Simulation summary

Calculations on a chlorine dopant on an oxygen site in monoclinic zirconia (#14) (charge 0, spin 1/2, on the O site with 3 Zr at a mean 2.09 Å, about C1 symmetry, nucleus: Cl with 3 Zr at 2.44 to 2.60 Å and 3 O at 2.64 to 2.71 Å, part of the defect, 2.44 Å from the atom with the most spin) with DD-PBE0 on HSE06 geometries (remark: the isotropic part lacks core polarization) yield an isotropic part of the ³⁵Cl hyperfine interaction of -2.84 MHz and an anisotropic ³⁵Cl hyperfine parameter b (A∥ = a + 2b) of -0.35 MHz. With r2SCAN on HSE06 geometries, we obtain for Cl on N's site in wurtzite AlN (P63mc) (charge +1, spin 1/2, about Cs symmetry, nucleus: Cl with 4 Al at 2.28 to 2.46 Å, part of the defect, 2.46 Å from the atom with the most spin) (remark: the isotropic part lacks core polarization; in a test radical the isotropic part was over 25% off the all-electron value) an isotropic part of the ³⁵Cl hyperfine interaction of -0.72 MHz and an anisotropic ³⁵Cl hyperfine parameter b (A∥ = a + 2b) of 0.14 MHz. Calculations on a hydrogen–chlorine defect pair (H_i–Cl_C) in 4H-silicon carbide (4H polytype, charge -1, spin 1/2, on the hexagonal site of C, about C1 symmetry, nucleus: Cl with 3 Si at 2.15 to 2.47 Å, part of the defect, 2.47 Å from the atom with the most spin) with r2SCAN on HSE06 geometries (remark: the isotropic part lacks core polarization; in a test radical the isotropic part was over 25% off the all-electron value) yield an isotropic part of the ³⁵Cl hyperfine interaction of 17.6 MHz and an anisotropic ³⁵Cl hyperfine parameter b (A∥ = a + 2b) of 2.53 MHz.